Computed values

According to HSE06, hexagonal Ga1 La1 Zn1 in P6$_{3}$/mmc has a DOS within ~0.2 eV of E$_{F}$ of 0.340 states/eV per atom.

At the LAK level, orthorhombic Al1 Co1 Cu1 Ti1 in Pmmm shows a DOS within ~0.2 eV of E$_{F}$ of 0.695 states/eV per atom and a mean magnitude of the group velocity on the Fermi surface of 3.399 10⁵ m/s.

According to LDA, tetragonal Cu2 Ga1 La1 Ti1 in I-4m2 has a DOS within ~0.2 eV of E$_{F}$ of 0.873 states/eV per atom.

According to TPSS, tetragonal Au1 Hf2 Mn1 in P4/mmm (using the Hf$_{2}$MoAu cell parameters) has a DOS within ~0.2 eV of E$_{F}$ of 0.647 states/eV per atom and a mean magnitude of the group velocity on the Fermi surface of 3.891 10⁵ m/s.

At the PBEsol+U level, orthorhombic Co1 Sc1 Zn1 in Imma shows a DOS within ~0.2 eV of E$_{F}$ of 0.697 states/eV per atom.

According to HSE06, orthorhombic Al2 Cu1 in Cmcm has a DOS within ~0.2 eV of E$_{F}$ of 0.297 states/eV per atom.

At the HISS level, hexagonal Ni3 W1 in P6$_{3}$/mmc (using the WIr$_{3}$ cell parameters) (remark: doubtful) shows a DOS within ~0.2 eV of E$_{F}$ of 0.449 states/eV per atom.

According to PBEsol+SOC, tetragonal Al1 Cu2 Pt1 in P4/mmm has a DOS within ~0.2 eV of E$_{F}$ of 0.397 states/eV per atom and a mean magnitude of the group velocity on the Fermi surface of 6.282 10⁵ m/s.

At the optB86b-vdW level, monoclinic Ni1 V5 in P2/m (+1.5% isotropic strain within the (001) plane) shows a DOS within ~0.2 eV of E$_{F}$ of 1.268 states/eV per atom.

At the r²SCAN+D3(BJ) level, tetragonal Ag1 Ga6 Zn1 in P4/mmm shows a DOS within ~0.2 eV of E$_{F}$ of 0.318 states/eV per atom.

According to PBEsol, monoclinic Ta5 Ti1 in C2/m has a DOS within ~0.2 eV of E$_{F}$ of 1.491 states/eV per atom.

At the PBEsol level, orthorhombic Ca2 Cu1 O3 in Immm shows a DOS within ~0.2 eV of E$_{F}$ of 0.117 states/eV per atom, a G$_{VRH}$ of 68.41 GPa, an aggregate Young's modulus Y (VRH) of 173.2 GPa, a ν$_{H}$ of 0.266, an aggregate compressional wave velocity V$_{P}$ of 7.042 km/s and a transverse acoustic velocity v$_{T}$ in polycrystalline form of 3.978 km/s.